First-principles data

crystal & space group & case & method & remark & result \\
\hline
Ru(0001) slab with H adatoms in threefold fcc sites at full monolayer coverage & - & C atom (in C8H23N2Si; bonded to 3 H and C; 4.0 Å above the adsorbate-free surface's top heavy atom; one of 2 alike) of reacted SiH2(NEt2)2 (turned into C8H23N2Si (with H from the slab, on Ru)), surface coverage 0.63 nm⁻² & r2SCAN on r2SCAN+rVV10 geometries & other products may be lower & Bader charge of C (ground state) 0.01 e; range of the initial-state C 1s shifts over the like atoms (highest less lowest) 0.08 eV \\
Mn at the coincidence interface of Cu(111) with two sheets of 2H-MoS2 & - & 1 solute per 1.04 nm², 19:12 surface unit cell match, twist angle 6.6°, MoS2 strain -0.2% and -0.2% & rev-vdW-DF2 & the same calculation in r2SCAN missed its lab check; an idealized interface, with no sites tried inside the MoS2 & Rice-Wang change in the work of separation per solute atom (negative if embrittling) (solute on the Cu fracture surface) 0.14 eV \\
freestanding anatase-phase (I41/amd) TiO2 nanosheet with (100) faces and 8 cation layers & - & 2×1 surface cell, 72 Å², top and bottom faces each with 2 substitutions of 2 Cl for one O & LDA on r2SCAN+rVV10 geometries & not checked against measurements; these methods wrongly put other TiO2 phases below rutile & energy relative to the bulk rutile (P42/mnm) phase and free HCl and H2O at 0 K 64.5 meV per cation; energy of the crystal that it was cut from relative to the bulk rutile (P42/mnm) phase -35.8 meV per cation \\
monoclinic zirconia & - & Sr on the Zr site, charge -1, spin 1/2, about C1 symmetry, nucleus: O with 1 O at 2.09 Å and 4 Zr at 2.20 to 2.44 Å, 2.09 Å from the atom with the most spin & r2SCAN on HSE06 geometries & this charge is never the stable one & quadrupole coupling eQVzz/h of ¹⁷O -6.24 MHz; net spin on the atom (in its Voronoi cell) 0.408 electrons \\
amorphous phase of In-Ga-Zn-O with 1:1:2 cation stoichiometry & - & Ga atom (bonded to 4 O; 3.69 Å from the defect) at an O vacancy holding two H (charge +2; as one H on metal and a hydroxyl; the missing O was bonded to 1 In, 1 Ga and 2 Zn; nearest metals Zn at 2.0 Å, Zn at 2.0 Å, In at 2.2 Å, Ga at 2.4 Å and Zn at 3.4 Å) & LAK on r2SCAN geometries & such values missed their lab check; a learned potential made the glass & quadrupole coupling C_Q of ⁷¹Ga 11.7 MHz \\
bare (110) face of Mo & - & one impact of a neutral 75 eV Ar atom, at normal incidence, aiming point 0.1 Å from the center of the largest gap between surface atoms, line of incidence 1.56 and 1.72 Å from two surface Mo atoms, substrate at 0 K, depths relative to the highest substrate atom, positive into the substrate & r2SCAN molecular dynamics & one trajectory, not a mean & kinetic energy of the projectile (at 0.7 fs) 75.03 eV; kinetic energy of the projectile (at 4.1 fs) 74.98 eV; kinetic energy of the projectile (at 7.5 fs) 74.61 eV; kinetic energy of the projectile (at 10.9 fs) 73.41 eV; kinetic energy of the projectile (at 14.4 fs) 69.44 eV; kinetic energy of the projectile (at 18.1 fs) 58.49 eV \\
(101) surface of α-cristobalite SiO2 with 4.9 Q³ silanols/nm² & - & band of the antisymmetric deformation of CH3 bonded to N (4 modes per cell) at the reacting site after the step O-HfCl3* + Me2NNH2 → O-HfCl2(NHNMe2)* + HCl (earlier: HfCl4 binds at O-H and loses Cl as HCl), A_cell = 1.6 nm² & DFT (PBEsol) & not checked against measurements; the product may have lower forms & infrared intensity (per cell, field normal to the surface) 18 km/mol \\
non-crystalline HfAl2O5 & - & one triplet O2 molecule, most favorable site in one cell, center to nearest glass atom 0.75 Å before insertion, shortest contact after insertion 2.02 Å for O–Al & r2SCAN on r2SCAN+rVV10 geometries & not checked against measurements; a learned potential made the glass; bonds of the glass change; the search can miss sites where the gas takes an electron or reacts; the gas is partly an ion, which semilocal DFT favours; some of the gas's spin passes to the glass & solution energy (from the free gas, negative if bound) 0.53 eV \\
formation of CH3COOH and SiF3(OSiH2CH3) from CH3C(O)OOH and SiF3(SiH2CH3) in aqueous solution & - & non-ionized species at 1 mol·L⁻¹ in pure water, solvent not modeled explicitly & ωB97M-V/C-PCM//B3LYP-D4 & checked against only a few measurements & Gibbs energy of reaction at 25 °C -549.5 kJ/mol \\
AlH2Cl adsorbed on Al-terminated D023-ZrAl3(110) & - & - & detailed balance with unit sticking on optB88-vdW//rev-vdW-DF2 & the same calculation in rev-vdW-DF2 missed its lab check on binding energies & log10 of the desorption rate constant in s⁻¹ (200 °C) -4.5; log10 of the desorption rate constant in s⁻¹ (300 °C) -0.8; log10 of the desorption rate constant in s⁻¹ (400 °C) 1.8 \\
amorphous GaZnO_x (Ga/Zn = 5/1) & - & O atom (bonded to 2 Ga and 1 Zn; 3.27 Å from the defect) at interstitial H (charge +1; as a hydroxyl; nearest metals Ga at 2.4 Å, Ga at 2.5 Å, Ga at 2.5 Å, Zn at 3.0 Å and Ga at 3.1 Å) & HSE06 on r2SCAN geometries & such values missed their lab check; a learned potential made the glass & quadrupole coupling C_Q of ¹⁷O -4.72 MHz \\
amorphous TiSi2O6 & - & one NO molecule & PBE0-D3(BJ) on r2SCAN+rVV10 geometries & not checked against measurements; a learned potential made the glass; the search can miss sites where the gas takes an electron or reacts; in some cells counted from a lower form of the glass & solution energy at the lowest site (from the free gas, negative if bound, median over 5 cells) -0.30 eV \\
amorphous GaZnO_x (Ga/Zn = 1/1) & - & Ga atom (with a share of the trapped electrons; neighbours O at 1.85, 1.86 and 1.94 Å; nearest metal Ga at 2.31 Å; 1.98 Å from the defect) at an O vacancy holding one H (charge -1; as H on metal; the missing O was bonded to 2 Ga and 1 Zn; nearest metals Ga at 1.4 Å, Ga at 2.0 Å, Zn at 2.0 Å, Ga at 3.3 Å and Ga at 3.5 Å) & LAK ΔSCF on r2SCAN geometries & not checked against measurements; a learned potential made the glass; metals trap two of the electrons; includes a lasting rearrangement of the glass; without the cell's charged background, about 0.2 eV higher per unit of positive charge & core-level Ga 2p binding-energy shift (relative to its element's mean in the defect-free film) -0.65 eV \\
amorphous phase of In-Ga-Zn-O with 3:1:1 cation stoichiometry & - & O atom (bonded to 1 In and 2 Zn; 3.55 Å from the defect) at interstitial H (charge -1; as a hydroxyl; nearest metals Zn at 2.4 Å, Zn at 2.7 Å, In at 2.7 Å, In at 2.9 Å and In at 2.9 Å) & DFT (r2SCAN) & not checked against measurements; a learned potential made the glass; metals trap two of the electrons, and in HSE06 such forms are almost never as stable as charge +1; includes a lasting rearrangement of the glass; without the cell's charged background, about 0.2 eV higher per unit of positive charge; with the core hole its sign may differ & initial-state O 1s binding-energy shift (relative to its element's mean in the defect-free film) -0.58 eV; initial-state O 1s binding-energy shift (relative to the same atom without the defect) 0.08 eV \\
gaseous InF(NH2)2 & - & name: diamidofluoroindium & binary-encounter-Bethe (BEB) theory on G0W0 levels//ωB97X-D3(BJ) & not checked against measurements & total electron-impact ionization cross section at 10 eV 0.00243 Å²; total electron-impact ionization cross section at 12 eV 0.403 Å²; total electron-impact ionization cross section at 15 eV 1.37 Å²; total electron-impact ionization cross section at 20 eV 3.43 Å²; total electron-impact ionization cross section at 30 eV 6.55 Å²; total electron-impact ionization cross section at 50 eV 9.71 Å² \\
surface reaction SiClN(CH3)2_ads → SiN(CH3)2_ads + Cl_ads on CoSi2(110), Co/Si termination & - & - & r2SCAN+rVV10//rev-vdW-DF2 & not checked against measurements & reaction energy (each species adsorbed separately) -0.46 eV \\
zinc-blende ZnSe & F-43m & Ge on the Zn site, charge 0, atom: Zn with 4 Se at 2.44 to 2.45 Å, 4.1 Å from the defect & HSE06 ΔSCF on r2SCAN geometries & such values missed their lab check, which had only other elements & core-level Zn 2p binding-energy shift (relative to the perfect crystal) -0.02 eV \\
4H-silicon carbide & P63mc & Al on the Si site complexed with B on the Si site, 4H polytype, charge -1, spin 1/2, on the hexagonal site of Si and the quasi-cubic site of Si, about Cs symmetry, nucleus: Si with 4 C at 1.86 to 1.89 Å, 1.86 Å from the atom with the most spin & r2SCAN on HSE06 geometries & - & net spin on the atom (in its Voronoi cell) 0.004 electrons \\
MgO (magnesium oxide) & Fm-3m & Li on the Mg site, charge +1, spin 1, about Cs symmetry, nucleus: O with 6 Mg at 2.06 to 2.13 Å, 2.95 Å from the atom with the most spin, mean of 2 alike & hybrid DFT (HSE06) & HSE06, which gave the structure, may spread the hole too far & net p spin on the atom (in its PAW sphere) 0.030 electrons \\
gas-phase protolysis WH2Cp2 + CH3C(O)OH → WH2(CH3C(O)O)Cp + CpH & - & - & PW6B95-D3(BJ)//ωB97X-D3(BJ) & the same calculation in ωB97M-V missed its lab check on transition metals' reaction enthalpies & reaction enthalpy at 298 K 140.9 kJ/mol \\
PdSi (palladium monosilicide) & Pnma & free-standing [001] nanowire (d = 0.61 nm), 12 atoms per unit cell, composition Pd6Si6, T = 300 K, transport along the wire axis & PBEsol on rescaled r2SCAN geometries & not checked against measurements & ballistic conductance (Fermi level shifted by -0.2 eV) 2.01 G₀; ballistic conductance (Fermi level shifted by -0.1 eV) 1.18 G₀; ballistic conductance (Fermi level shifted by +0.1 eV) 1.09 G₀; ballistic conductance (Fermi level shifted by +0.2 eV) 1.01 G₀ \\
dissociation step *RhCl(PF3)2 → *RhCl(PF3) + *PF3 on Al/Rh(211) with 5.6 Al atoms per nm² already on the surface & - & lateral cell area: 1.78 nm² & r2SCAN+rVV10//rev-vdW-DF2 & the same calculation in rev-vdW-DF2 missed its lab check on clean surfaces' barriers; an adsorbed state may be short-lived; it may split as it lands; the slab's lower magnetic state isn't used & activation barrier from the adsorbed reactant 0.47 eV \\
cubic zinc-blende AlN with 4.17% of the cations substituted by Mg and 4.17% by Ge & - & unstressed, disorder represented by a single Al44Mg2Ge2N48 quasirandom cell & r2SCAN+rVV10 & not checked against measurements & energy relative to the wurtzite phase 55.9 meV per formula unit \\
Al2O3 on (0001)-oriented Al0.25Ga0.75N & - & N atom (bonded to 2 Al at 1.89 to 2.15 Å and 2 Ga at 1.94 to 1.96 Å; 3.2 Å from the defect's centre; 0.8 Å into the Al0.25Ga0.75N from the interface at the N face (000-1) of Al0.25Ga0.75N) at an N dangling bond (backed by three Al) (charge 0; spin moment 1 μB; 1.3 Å into the Al0.25Ga0.75N from the interface at the N face (000-1) of Al0.25Ga0.75N) in a stack & r2SCAN ΔSCF on HSE06 geometries & atoms' shifts narrowly missed their lab check; one small model of the interface; the glass has partly ordered; the mean of any spin-split line & core-level N 1s binding-energy shift (relative to the same atom without the defect) 0.00 eV \\
crystalline InGaZnO4 (R3m) at a substitutional Mn doping level of 1.4×10²¹/cm³ (In-site fraction 11.1%) & - & ordered uncharged dopants in a crystal with separate gallium and zinc layers, r2SCAN-optimized lattice of the undoped material, spin-orbit effects ignored & LAK on r2SCAN geometries & not checked against measurements & band velocity relative to the undoped band's (corrected for the array's band folding, conduction band, at the level that one electron per dopant would reach) 0.96; spectral weight kept by the unfolded band (conduction band, at the level that one electron per dopant would reach) 94 %; share of the band on Mn (conduction band, at the level that one electron per dopant would reach) 3.3 %; share of the band on the replaced atom before doping (conduction band, at the level that one electron per dopant would reach) 2.9 % \\
cleavage of the Si–N bond of the silicon nitride cluster model Si(NH2)2(OH)-NHSiH3 by H3PO4 in aqueous solution & - & 6 additional explicit H₂O, etchant at 1 mol L⁻¹, alternative pathway (associative) rather than the lowest found & ωB97M-V/C-PCM//B3LYP-D4 & this method missed its lab check; rough, as a constrained structure stands in for a saddle; ωB97M-V's Si-N barriers are far below those from measured etch rates & Gibbs energy barrier at 25 °C (largest rise from the reactants or any minimum reached first) 80.4 kJ/mol \\
Al(N(CH3)2)3 adsorbed on Al-terminated θ-CuAl2(001) precovered with 2.2 acac per nm² & - & 1.83 nm² cell, acac: acetylacetonate & rev-vdW-DF2 & this method missed its lab check on clean surfaces; the surface itself rearranges; the layer rearranges into a higher form than its reference, and a lower one may exist; the layer has a lower arrangement that the search missed & adsorption energy (negative if bound) -1.37 eV; change in adsorption energy from the clean surface (positive if weaker) 1.31 eV \\
α-Al2O3(0001) hydroxylated to 15.3 bridging OH/nm² & - & reaction O-H* + B(NMe2)3 → O-B(NMe2)2* + HNMe2 (first ligand exchange), lateral cell size 1.37 nm² & r2SCAN+rVV10 & - & H-N distance at the transition state (a bond that the reaction forms) 1.05 Å; B-O distance at the transition state (a bond that the reaction forms) 2.10 Å; O-H distance at the transition state (a bond that the reaction breaks) 2.29 Å; B-N distance at the transition state (a bond that the reaction breaks) 1.63 Å \\
beta-Ga2O3 & C2/m & interstitial Si, charge +4, no free-carrier scattering, 1e20 defects/cm³, averaged over directions & r2SCAN + T-matrix and Boltzmann transport & this method missed its lab check on dopants that give free carriers; the defect's scattering is probably a little low; rough, as a distortion around the defect is nearly unstable & lattice thermal conductivity at 200 K 12.4 W/(m K); lattice thermal conductivity at 400 K 7.74 W/(m K); lattice thermal conductivity at 600 K 5.82 W/(m K) \\
Hf substituting for one Si atom in the outermost atomic layer of Si-terminated ZrSi2(021) & - & axes c < a < b & rev-vdW-DF2 & this method missed its lab check on pure metals & substitution energy (Hf taken from solid Hf, Si returned to solid Si) 1.84 eV; segregation energy (from the like site 5.6 Å deep, negative if this site is favored) 0.24 eV \\
gaseous SnMe3F & - & name: fluorotrimethyltin & binary-encounter-Bethe (BEB) theory on G0W0 levels//ωB97X-D3(BJ) & not checked against measurements & electron-impact ionization rate coefficient (Maxwellian electrons, kT = 2 eV) 2.3e-16 m³/s; electron-impact ionization rate coefficient (Maxwellian electrons, kT = 3 eV) 2.2e-15 m³/s; electron-impact ionization rate coefficient (Maxwellian electrons, kT = 5 eV) 1.7e-14 m³/s; electron-impact ionization rate coefficient (Maxwellian electrons, kT = 10 eV) 9.4e-14 m³/s \\
reaction of SiH2F-SiH3 (a silicon cluster model) with H3O⁺ in water that hydrolyzes the Si–Si bond & - & plus 3 explicit H2O, etchant conc. 1 M, proceeding associatively & LC-ωPBE-D3(BJ)/SMD//B3LYP-D4 & this method missed its lab check; probably too high, as the hydronium must stay beside the bond & Gibbs energy of the reactant complex relative to the separated reactants (25 °C) 34.1 kJ/mol; Gibbs energy of the intermediate relative to the separated reactants (adduct, 25 °C) 51.4 kJ/mol; Gibbs energy of the second transition state relative to the separated reactants (Si-Si breaks and 2 H transfers, 25 °C) 164.0 kJ/mol; Gibbs energy of the product complex relative to the separated reactants (25 °C) -51.6 kJ/mol \\